{"formula": "pristine Pd(111)", "case": "surface Pd atom (bonded to 9 Pd, and to C of the adsorbate; level with the adsorbate-free surface's top heavy atom; Pd-Pd 2.67 to 2.89 Å, Pd-adsorbate C 2.07 Å) beside intact adsorbed Ru(EtCp)2, coverage 0.95 per nm²", "xc": "RPBE ΔSCF on r²SCAN+rVV10 geometries", "remark": "its lab check passed, but had no case like this; partly dissociated, with a bond stretched by over 18%", "core-level Pd 3d5/2 binding energy (from the Fermi level, calibrated to one measured line) [eV]": 335.73, "core-level Pd 3d5/2 binding-energy shift (relative to the substrate's own line) [eV]": 0.64}